DFT results

When a sheet of SnSSe [C2/c] (2 layers) is calculated with HSE06+D3, the calculated lowest direct bandgap is 2.017 eV.